Within the bands' velocities (r2SCAN, with PBEsol's spin-orbit correction), Sc4SbS2 (C2/m) (spin-orbit: if heavy) is found to have a plasma energy ħω_p calculated with r2SCAN, including any SOC shift of 2.42 eV.
Ca₂PtAg (P2₁/m) was studied in DFT (r2SCAN), where its theoretical density equals 6.52 g/cc, its energy above the convex hull of competing phases equals -1 meV atom⁻¹, its atomization energy per atom equals 3.85 eV per atom and its D(E_F) equals 0.35 per eV per atom.